Simulation summary

According to AM05, rhombohedral Zn4HgSe2Te3 [R3m] (remark: doubtful: it includes the strain energy of another functional's geometry) has a formation energy per atom of -0.33 eV per atom.
At the HSE level, a neutral In vacancy (next to 6 As) in In6As5Sb [P-1] (24-atom cell, from the pure elements) (remark: doubtful: it includes the strain energy of another functional's geometry) shows a formation energy E_f of 1.89 eV.
At the GGA-PBEsol level, a neutral Si vacancy (site 1 of 3) in Ca2Ni3ZnSi4 [P-4m2] (30-atom cell) shows a density of states within about 0.4 eV of the Fermi energy of 0.494 states/eV per atom.
According to GGA-PBEsol, a Na substitutional on Fe in tetragonal Pt3Fe [P4/mmm] (sublattice concentration 1/8) has an energy of substitution of 0.53 eV.
According to r²SCAN, hexagonal Zr4AsN2S [P-6m2] has a unit-cell parameter a of 3.428 Å, a lattice parameter c of 12.11 Å, a calculated density of 6.737 g/cm^3, an average nearest-neighbor distance of 2.404 Å and a minimum nearest-neighbour distance of 2.302 Å.
According to r2SCAN+D3(BJ)-ATM, a (110)-oriented surface of monoclinic Cd2Rb2SSe2 [C2/m] (d_slab = 4.1 Å) has an EA of 1.95 eV.
At the SCAN+rVV10 level, cubic Mo3Ti [Fm-3m] shows a density of states within about 0.2 eV of the Fermi energy of 0.783 states/eV per atom and a mean magnitude of the group velocity on the Fermi surface of 5.730 10⁵ m/s.
At the HSE level, the (100) surface of Sc2CoAl4Ge2 [I4/mmm] (6.0 Å film) shows a work function φ of 4.35 eV.
At the PET-OMat-S (machine-learned potential) level, a (110)-oriented surface of tetragonal CoIrMo2 [P4/mmm] (d_slab = 7.6 Å) shows an E_surf of 2.82 J/m².
At the HISS level, tetragonal Sn6Fe4Mg [I-42m] shows a density of states within about 0.4 eV of the Fermi energy of 0.294 states/eV per atom, a DOS spin polarization near EF of 8.96 % and a largest on-site spin moment of 2.816 Bohr magnetons.
At the SevenNet-l3i5 (machine-learned potential) level, a Br substitutional on Te in orthorhombic Zn2CdS2Te [Imm2] (sublattice concentration 1/5) shows an energy of substitution of -0.70 eV.
At the r2SCAN+rVV10+SOC level, a (11-20)-oriented surface of hexagonal BiCuSr [P-6m2] (d_slab = 4.5 Å) shows an EA of 2.82 eV.
According to HSE, a (10-10)-oriented surface of trigonal Sr3P2 [P-3m1] (d_slab = 13.2 Å) has a theoretical lowest direct bandgap of 0.366 eV.
According to MACE-MPA-0 (machine-learned potential), tetragonal Ni2SrP2 [I4/mmm] has a K0 of 53 GPa.
At the GGA-PBEsol level, a (001) film of Au2Cu3 (about 15 Å thick, with Ag for the outermost Au) shows an average nearest-neighbor distance of 2.558 Å, a separation of the outermost nuclei along the surface normal of 12.73 Å and a distance from a substituted site to the nearest host atom in the film of 2.640 Å.
According to HSE03, YTi6Sn4 [R-3m] has a theoretical bandgap of 0.00 eV.